Computed values

Compound & Case & Functional & Remark & Stable charge state at the VBM of amorphous InGaZnO4 [e] & q at EF = E_CBM of amorphous InGaZnO4 [e] \\
\hline
V_O complex with 2 N replacing 2 neighboring O, near the a-SiO2/a-InGaZnO4 interface & 0.8 Å from interface 1 on the amorphous InGaZnO4 side & TASK & one site in one model; shallow levels aren't counted; includes a wider rearrangement of the stack & 4 & 0.00 \\